Simulation summary

Si(100)-(2×1) with the dangling bond of every dimer atom saturated by one H, F atom (bonded to Ta; F-Ta 1.87 Å; one of 4 alike) of intact adsorbed TaF5, coverage 0.85 per nm² by HSE06 ΔSCF on r2SCAN+rVV10 geometries (remark: its lab check passed, but had no case like this; less sure, as electrons probably drifted into a level that the hole pulls down) -> F 1s XPS peak position on a binding-energy scale zeroed at the adsorbate-free surface's vacuum level and calibrated with one measured line 690.60 eV
zincite (zinc(II) oxide), In(Zn)-Sn(Zn) associate, charge +1, atom: Sn with 4 O at 2.06 to 2.20 Å, part of the defect by PBEsol ΔSCF on r2SCAN geometries (remark: such values missed their lab check, which had only other elements; less sure, as charge may have moved towards the hole) -> Sn 3d core-level binding energy shift relative to substitutional Sn on the Zn site in charge state +2 -1.55 eV
gaseous PtHCl2I(CO)2 by ωB97X-D3(BJ) -> permanent dipole moment 3.75 D
indium gallium zinc oxide in P2/m, #10, Zn(Ga)-V(O) associate, Ga and Zn ordered in rows, charge -1, on the O site with 2 Ga at 1.88 to 2.15 Å and 2 Zn at 1.97 Å, atom: O with 1 Ga at 1.86 Å and 3 Zn at 1.95 to 2.20 Å, 2.1 Å from the defect by r2SCAN -> O Bader charge q (ground state) -1.29 e, change in O Bader charge relative to the perfect crystal 0.01 e
Ir in Fm-3m, under a constant hydrostatic pressure of 8 GPa, in shear on (111) along [11-2], other stresses relaxed, stress and strain counted from the hydrostatic state by RPBE -> τ_true(γ = 1.4%) 2.81 GPa, τ_true(γ = 3.5%) 6.86 GPa, τ_true(γ = 7%) 12.8 GPa, τ_true(γ = 10.5%) 17.2 GPa
single Ag atom adsorbed on W(110) by r2SCAN+rVV10 -> shortest adatom–W bond length at the saddle point of the hop with the lowest activation energy 2.70 Å, vertical distance above the clean surface's outermost atom at the saddle of the minimum-barrier hop 2.30 Å, net atomic charge from Bader analysis at the saddle of the easiest hop -0.15 e, absolute value of the Hirshfeld-projected spin moment on the adatom, easiest-hop TS 0.00 μ_B
one Nb atom on free-standing pristine monolayer 1T-HfS2, at the transition state for passing through by r2SCAN+rVV10 -> sheet deformation energy 5.99 eV
electron-impact ion-pair formation from gas-phase NbO(NH2)3 giving Nb(NH2)3⁺ and O⁻ by ωB97M-V//ωB97X-D3(BJ) (remark: not checked against measurements; a structure keeps a stray imaginary mode) -> minimum energy thermochemically required for the reaction at 0 K 12.13 eV
α-cristobalite SiO2(101) with 4.9 single silanols per nm², C atom (bonded to 3 H and Al) of intact adsorbed AlMeCl2, coverage 0.61 per nm² by r2SCAN ΔSCF on r2SCAN+rVV10 geometries (remark: its lab check passed, but had no case like this) -> C 1s XPS peak position on a binding-energy scale zeroed at the adsorbate-free surface's vacuum level and calibrated with one measured line 289.00 eV
SiCl4 adsorbed on fluorinated α-Al2O3(0001), with 15.3 bridging F per nm², coverage 0.73 per nm², intact by r2SCAN+rVV10 -> deformation energy of the substrate 0.00 eV, E_def(adsorbate) 0.00 eV, interaction energy of the deformed adsorbate and surface -0.33 eV, non-local van der Waals contribution to the adsorption energy -0.26 eV, zero-point energy change upon adsorption (ΔZPE) 0.01 eV, ω_max of the adsorbate (harmonic) 614 cm-1
gaseous LaI3, name: lanthanum triiodide by ωB97M-V//ωB97X-D3(BJ) (remark: not checked against measurements) -> adiabatic ionisation potential (AIP) for forming the rearranged cation 8.69 eV, AEA 1.84 eV
3C-SiC in F-43m, interstitial Ta, charge +3, no free-carrier scattering, 1e20 defects/cm³, 300 K, relaxation-time approximation by HSE06 (partly with r2SCAN force constants) + T-matrix and Boltzmann transport (remark: the same calculation in r2SCAN missed its lab check on dopants that give free carriers; the defect's scattering is probably a little low; may not be converged in the phonon mesh; from a small supercell, whose images affect the defect strongly; rough, as a distortion around the defect is nearly unstable) -> ν at 50% cumulative κ_L 2.1 THz, phonon MFP Λ at κ_cum/κ_L = 50% 290 nm
gas-phase reaction Si(NHiPr)(OMe)3 → Si(OMe)3 + NHiPr by PBE0-D3(BJ) (remark: not checked against measurements) -> bond-breaking enthalpy at 298 K 438.8 kJ mol⁻¹, reaction entropy at a temperature of 298 K and a pressure of 1 bar 200 J/(mol K)
substitutional Ni at a lattice site 3.9 Å below the stepped Ru(10-15) surface by BEEF-vdW on rescaled rev-vdW-DF2 geometries (remark: the same calculation in rev-vdW-DF2 missed its lab check on pure metals) -> substitution energy relative to bulk Ru and ferromagnetic bulk Ni 0.36 eV
dissociative attachment of a free electron to AsOBr2 (gas phase, products AsBr2⁻ and O) by ωB97M-V//ωB97X-D3(BJ) (remark: not checked against measurements; a ground state's spin is unsure) -> minimum energy thermochemically required for the reaction at 0 K 1.35 eV
step HBr* + O* → OH* + Br* on the (111) facet of Mo by r2SCAN+rVV10//rev-vdW-DF2 (remark: the same calculation in rev-vdW-DF2 missed its lab check; the top lies below the separated reactants or products) -> activation energy relative to the separately adsorbed reactants -0.01 eV
an O vacancy with added 2 F near the interface of amorphous HfO2 on monolayer WSe2, 2.0 Å into the amorphous HfO2 from interface 1 by HISS (remark: one site in one model; the defect moves or rebonds away from this site; includes a wider rearrangement of the stack; a lower structure may be missing; not checked against measurements) -> binding energy (positive if bound) relative to 2 free F atoms (Fermi level at the VBM of monolayer WSe2) 9.16 eV, binding energy (positive if bound) relative to 2 free F atoms (Fermi level at mid-gap of monolayer WSe2) 10.97 eV, binding energy (positive if bound) relative to 2 free F atoms (Fermi level at the CBM of monolayer WSe2) 12.79 eV
elementary step CH3CO* + * → CH3* + CO* on Rh(211) by r2SCAN+rVV10//rev-vdW-DF2 (remark: the same calculation in rev-vdW-DF2 missed its lab check; the slab's lower magnetic state isn't used) -> E_a from the adsorbed reactant 0.79 eV
formation of Ti(NH2)* and HN(CH3)2* from Ti(HN(CH3)2)(NH2)* on TiN(100) terminated by both N and Ti atoms by r2SCAN+rVV10//rev-vdW-DF2 (remark: this method puts whole depositions too far uphill) -> reaction energy relative to isolated adsorbed species, without coadsorbate interactions 0.22 eV
amorphous In-Ga-Zn-O (In:Ga:Zn = 2:1:1), O atom (bonded to 2 In and 1 Ga; 3.59 Å from the defect) at an O vacancy (charge 0; the missing O was bonded to 4 In; nearest metals In at 1.9 Å, In at 2.2 Å, In at 2.6 Å, In at 2.7 Å and Zn at 3.2 Å) by r2SCAN (remark: such values missed their lab check; a learned potential made the glass) -> ¹⁷O NMR quadrupolar coupling parameter C_Q 5.78 MHz, quadrupole asymmetry parameter η 0.46
gas-phase reaction BMe(OMe)2 → BMe(OMe) + OMe by a collision-limit estimate on PBE0-D3(BJ) (remark: not checked against measurements) -> upper-limit estimate of log10(k_∞ / s⁻¹) at T = 200 °C -39.5, upper-limit estimate of log10(k_∞ / s⁻¹) at T = 300 °C -29.2, upper-limit estimate of log10(k_∞ / s⁻¹) at T = 400 °C -22.0
the transition state of the gas-phase ligand exchange Si(CH3)3(N(CH3)2) + Zn(C2H5)2 → Si(CH2CH3)(CH3)3 + Zn(N(CH3)2)(C2H5), singlet path by ωB97X-D3(BJ) -> magnitude of the imaginary vibrational frequency 162 cm-1, sum of Hirshfeld charges on the atoms of the first reactant -0.11 e
tin triphosphide in R-3m, #166, r2SCAN structure by PBEsol + Boltzmann transport with a constant mean free path (remark: the same calculation in r2SCAN missed its lab check) -> apparent Hall density at T = 295 K based on the magnitude of the average R_H 2.66 ×10²² cm⁻³, ratio of Hall mobility to mean free path (in nm) at 295 K 0.883 cm2/V·s
H3O⁺-promoted acid hydrolysis of the Si–N bond at the Si(OH)2-NH unit of the silicon nitride model ring Si(OH)2NH(SiH2NH)2 in water, 3 further explicit waters, etchant at 1 mol/L, associative path by ωB97M-V/SMD//B3LYP-D4 (remark: this method missed its lab check; the change with temperature is unreliable; ωB97M-V's Si-N barriers are far below those from measured etch rates) -> ΔG‡(80 °C, largest rise from reactants or any earlier minimum) 58.0 kJ mol⁻¹, log10 of the Eyring rate constant per bond (s⁻¹) at 80 °C and 1 M etchant 4.3, ΔG‡(160 °C, largest rise from reactants or any earlier minimum) 77.2 kJ mol⁻¹, log10 of the Eyring rate constant per bond (s⁻¹) at 160 °C and 1 M etchant 3.7
gaseous ZnEt(NCO), name: ethyl(isocyanato)zinc by binary-encounter-Bethe (BEB) theory on Hartree-Fock orbitals with an ωB97M-V threshold (remark: not checked against measurements) -> total EI cross section (12 eV) 0.272 Å², total EI cross section (15 eV) 1.22 Å², total EI cross section (20 eV) 3.49 Å², total EI cross section (30 eV) 7.25 Å², total EI cross section (50 eV) 10.7 Å², total EI cross section (70 eV) 11.8 Å²
Ga + Ag system (two neutral atoms in free space), lowest electronic state found, the interaction energy over the bare nuclei's repulsion by scalar-relativistic r2SCAN (remark: not checked against measurements) -> interatomic screening function at 2.2 Å separation -0.000175
Mo(NMe2)4 adsorbed on hydroxylated monoclinic HfO2(-111), with 2.3 terminal OH and 2.3 bridging OH per nm², coverage 0.76 per nm², intact by RPBE-D3//r2SCAN+rVV10 (remark: not checked against measurements; its spin isn't that in which it was relaxed; not fully relaxed) -> electronic adsorption energy ΔE_ads, exothermic negative -1.15 eV
2H-WS2 in P63/mmc, As on S's site by DD-RSH-CAM (remark: may be too deep; this method missed its lab check) -> trap level E_t − E_v (0/−1) 0.14 eV, trap depth E_c − E_t (0/−1) 1.48 eV
monoclinic zirconium oxide in P2_1/c, #14, La(Zr) defect, charge +2, spin 3/2, about C1 symmetry, nucleus: La with 7 O at 2.35 to 2.42 Å, part of the defect, 4.33 Å from the atom with the most spin by r2SCAN on HSE06 geometries (remark: a lower, rearranged state exists; the isotropic part lacks core polarization) -> isotropic hyperfine constant a_iso of ¹³⁹La 75.2 MHz, ¹³⁹La dipolar hyperfine term A_dip (A∥ = A_iso + 2A_dip) -9.95 MHz
gas-phase reaction TiH(OMe)3 → Ti(OMe)2 + MeOH by PBE0-D3(BJ) (remark: not checked against measurements) -> enthalpy of reaction at 298 K 253.8 kJ mol⁻¹, reaction entropy at a temperature of 298 K and a pressure of 1 bar 164 J/(mol K)
amorphous In-Ga-Zn-O (In:Ga:Zn = 2:1:3), O atom (bonded to 1 In and 2 Zn; to 1 In and 3 Zn without the defect; 3.40 Å from the defect) at interstitial H (charge -1; as a hydroxyl; nearest metals Zn at 2.5 Å, Zn at 2.6 Å, In at 2.7 Å, In at 2.9 Å and Zn at 2.9 Å) by HSE06 on r2SCAN geometries (remark: such values missed their lab check; a learned potential made the glass; it may ionize in a larger cell; metals trap two of the electrons, and in HSE06 such forms are almost never as stable as charge +1) -> ¹⁷O NMR quadrupolar coupling parameter C_Q 3.35 MHz
aqueous etch step in which H3PO4 plus H3O⁺ breaks the Si-O bond of Si(OH)3-OH, 3 further explicit waters, etchant at 1 mol/L, its parts already together, associative path by PBE0-D3(BJ)/SMD//B3LYP-D4 (remark: this method missed its lab check; the change with temperature is unreliable) -> decadic logarithm of the Eyring–Polanyi rate per bond in s⁻¹ at 80 °C with the pre-formed etchant complex at 1 mol dm⁻³ 4.2, decadic logarithm of the Eyring–Polanyi rate per bond in s⁻¹ at 160 °C with the pre-formed etchant complex at 1 mol dm⁻³ 4.0